According to rMS-RPBEl, VMo₂CrO₆ [R3] has an E_form of -1.58 eV/atom.